Calculations on the chlorine-on-oxygen substitutional defect in InGaZnO4 (amorphous, low density, 5.53 g/cm³) (site-averaged value) with HISS (remark: a learned potential made the glass; not checked against measurements; a lower hop is often missed; one hop doesn't show how mobile it is; the sites that gave a value needn't be typical) yield a lowest single-hop migration barrier of Cl, charge +1 of 1.08 eV.